First-principles data

A neutral missing O atom in AuCrO$_{2}$ (R-3m, #166) (28-atom cell, μ$_{i}$ = μ$_{i}$(pure element)) was studied in DFT-PBE (remark: doubtful), where its defect formation energy equals 3.25 eV.

Within MACE-MPA-0 (machine-learned potential), IrPd (P4/mmm, #123) is found to have a volume of 14.7 Å³/atom.

Within PBE+D3(BJ), a neutral S vacancy (site 2 of 3) in HfSSe (P3m1) (36-atom cell) (remark: doubtful: the moment doesn't fit the electron count, so bands are partly filled on this k-mesh) is found to have a net spin moment of the cell of 1.746 μB and a largest spin moment on one atom of 0.196 μB.

hafnium zirconate (HfZrO$_{4}$) (I4$_{1}$/a, #88) was studied in DFT-HSE06, where its theoretical widest gap near the Fermi level equals 5.973 eV and its theoretical gap between filled and empty levels equals 5.973 eV.

SiGe5N8 (Pm) was studied in DFT-r2SCAN, where its lattice constant a equals 7.966 Å, its lattice constant b equals 3.052 Å and its lattice constant c equals 7.981 Å.

Within PBE+D3(BJ), an ultrathin sheet of ZrTi$_{2}$SnTe$_{8}$ (P2/m, #10) (number of layers: 3) is found to have a cleavage energy of 0.56 J/m2.

A neutral missing As atom in indium(III) arsenide (InAs) (In-rich limit, 32-atom supercell) was studied in PBE+D3(BJ) (remark: doubtful: it includes the strain energy of another functional's geometry), where its defect formation energy equals 2.11 eV.

An ultrathin sheet of SnPtS$_{2}$Se$_{2}$ (C2/m, #12) (1 layer thick) was studied in r2SCAN+rVV10+SOC, where its ionization energy equals 5.76 eV.